r2SCAN+U predicts that TlCeMgBr₆ (thallium cerium magnesium bromide) (P-31c) has a calculated lowest direct bandgap of 2.13 eV and a calculated band gap in the presence of spin-orbit coupling of 2.04 eV.

r²SCAN predicts that Ca₂RhZn intermetallic (Amm2) has a small-sphere absorption in water over the 400–700 nm range of 24 μm²/μm³ and a small-sphere absorption in water over the 700–1350 nm range of 6.6 μm²/μm³.